First-principles data

Q: What does r2SCAN meta-GGA give for tetragonal CsO2?
A: The spin magnetic moment μS on the oxygen atom is 0.32 μ_B.

Task: estimate the DFT-LDA result for CaC2-type KO2.
Answer: spin magnetic moment μS on the oxygen atom 0.31 μ_B